Calculated properties

## C6H4CuN2O10 (space group C2/c)
r²SCAN+rVV10 results
K_0: 28 GPa